## formation of cyclo[CCCHCHCHCH]* and H* from cyclo[CCHCHCHCHCH]* on the Rh(111) facet
harmonic transition-state theory on r2SCAN+rVV10//rev-vdW-DF2 results
remark: the same calculation in rev-vdW-DF2 missed its lab check on barriers; the slab's lower magnetic state isn't used
log10(kf/s⁻¹) at 200 °C: 2.8
log10(kf/s⁻¹) at 300 °C: 4.8
log10(kf/s⁻¹) at 400 °C: 6.2
log10 of the site-normalized backward rate constant in s⁻¹ at unit coverages, 300 °C: 7.0

## splitting of Mo(PF3)3* into Mo(PF3)2* and PF3* on the Mo3Si(110) surface with silicon as the outermost layer
harmonic transition-state theory on rev-vdW-DF2 results
remark: this method missed its lab check on barriers
log10(kf/s⁻¹) at 200 °C: 0.7
log10(kf/s⁻¹) at 300 °C: 3.1
log10(kf/s⁻¹) at 400 °C: 4.7
log10 of the site-normalized backward rate constant in s⁻¹ at unit coverages, 300 °C: 3.5

## SiF(CH3)3(ads) → SiF(CH3)2(ads) + CH3(ads) on Ir(111)
harmonic transition-state theory on rev-vdW-DF2 results
remark: this method missed its lab check on barriers
log10(kf/s⁻¹) at 200 °C: 0.5
log10(kf/s⁻¹) at 300 °C: 2.3
log10(kf/s⁻¹) at 400 °C: 3.6
log10 of the site-normalized backward rate constant in s⁻¹ at unit coverages, 300 °C: -4.2
log10 of the probability of reaction per surface impingement from the gas at 300 °C: -9.4

## dissociation of adsorbed cyclo[CH(SiCl3)CHCHCHCH] into adsorbed Cp and SiCl3 on the Si-terminated C49-TiSi2(021) surface (lattice parameters a < c < b)
harmonic transition-state theory on optB88-vdW//rev-vdW-DF2 results
remark: the same calculation in rev-vdW-DF2 missed its lab check on barriers; a much lower path may exist; DFT didn't follow the whole path
log10(kf/s⁻¹) at 200 °C: -1.0
log10(kf/s⁻¹) at 300 °C: 1.6
log10(kf/s⁻¹) at 400 °C: 3.4
log10 of the site-normalized backward rate constant in s⁻¹ at unit coverages, 300 °C: -1.5
log10 of the probability of reaction per surface impingement from the gas at 300 °C: -7.1

## CHNH* → CNH* + H* on Hf/N-terminated HfN(100)
harmonic transition-state theory on rev-vdW-DF2 results
remark: this method missed its lab check on barriers; the program warned about an electronic state
log10(kf/s⁻¹) at 200 °C: 1.9
log10(kf/s⁻¹) at 300 °C: 3.8
log10(kf/s⁻¹) at 400 °C: 5.2
log10 of the site-normalized backward rate constant in s⁻¹ at unit coverages, 300 °C: 7.0

## ligand dissociation step Al[MeC(NiPr)2](CH3)2* → Al(CH3)2* + MeC(NiPr)2* on the Al/Co-terminated (110) facet of CoAl, iPr-amd: N,N'-diisopropylacetamidinate
harmonic transition-state theory on rev-vdW-DF2 results
remark: this method missed its lab check on barriers
log10(kf/s⁻¹) at 200 °C: 12.4
log10(kf/s⁻¹) at 300 °C: 12.5
log10(kf/s⁻¹) at 400 °C: 12.7
log10 of the site-normalized backward rate constant in s⁻¹ at unit coverages, 300 °C: 8.7
log10 of the probability of reaction per surface impingement from the gas at 300 °C: 0.0

## reaction SiClI3* → SiI3* + Cl* on Si-terminated ZrSi2(021) (axes c < a < b)
harmonic transition-state theory on r2SCAN+rVV10//rev-vdW-DF2 results
remark: the same calculation in rev-vdW-DF2 missed its lab check on barriers; the path may rise further; only an estimate, as no saddle converged
log10(kf/s⁻¹) at 200 °C: 12.9
log10(kf/s⁻¹) at 300 °C: 12.7
log10(kf/s⁻¹) at 400 °C: 12.6
log10 of the site-normalized backward rate constant in s⁻¹ at unit coverages, 300 °C: -3.0
log10 of the probability of reaction per surface impingement from the gas at 300 °C: 0.0

## reaction Ru(tmm)(CO)3* → Ru(CO)3* + tmm* on Ru(0001) precovered with 1.9 tmm per nm², 1.59 nm² cell, tmm: trimethylenemethane
harmonic transition-state theory on optB88-vdW//rev-vdW-DF2 results
remark: the same calculation in rev-vdW-DF2 missed its lab check on clean surfaces' barriers; DFT didn't follow the whole path; may be too fast, as any rise to the separated fragments isn't counted
log10(kf/s⁻¹) at 200 °C: 0.1
log10(kf/s⁻¹) at 300 °C: 2.3
log10(kf/s⁻¹) at 400 °C: 3.9
log10 of the probability of reaction per impinging gas molecule at 300 °C, provided the layer does not block it: 0.0

## CH2C(a) → CH2(a) + C(a), CoSi2(111), Si termination
harmonic transition-state theory on r2SCAN+rVV10//rev-vdW-DF2 results
remark: the same calculation in rev-vdW-DF2 missed its lab check on barriers; the surface itself rearranges
log10(kf/s⁻¹) at 200 °C: -1.7
log10(kf/s⁻¹) at 300 °C: 0.7
log10(kf/s⁻¹) at 400 °C: 2.4
log10 of the site-normalized backward rate constant in s⁻¹ at unit coverages, 300 °C: 7.4

## SiH(CH3)3* → Si(CH3)3* + H* on Cu(111)
harmonic transition-state theory on rev-vdW-DF2 results
remark: this method missed its lab check on barriers
log10(kf/s⁻¹) at 200 °C: 9.5
log10(kf/s⁻¹) at 300 °C: 10.0
log10(kf/s⁻¹) at 400 °C: 10.2
log10 of the site-normalized backward rate constant in s⁻¹ at unit coverages, 300 °C: 9.3
log10 of the probability of reaction per surface impingement from the gas at 300 °C: -1.0

## the reaction MoOF4* + SiH3* → MoOF3* + SiH3F* on Mo(110)
harmonic transition-state theory on rev-vdW-DF2 results
remark: this method missed its lab check on barriers
log10(kf/s⁻¹) at 200 °C, per site at unit coverages: 8.0
log10(kf/s⁻¹) at 300 °C, per site at unit coverages: 8.9
log10(kf/s⁻¹) at 400 °C, per site at unit coverages: 9.4
log10 of the site-normalized backward rate constant in s⁻¹ at unit coverages, 300 °C: 2.0

## TiNI2* → TiNI* + I* on N/Ti-terminated TiN(100)
harmonic transition-state theory on RPBE//rev-vdW-DF2 results
remark: the saddle has no imaginary mode on a rigid slab
log10(kf/s⁻¹) at 200 °C: -1.7
log10(kf/s⁻¹) at 300 °C: 0.8
log10(kf/s⁻¹) at 400 °C: 2.5
log10 of the site-normalized backward rate constant in s⁻¹ at unit coverages, 300 °C: 7.3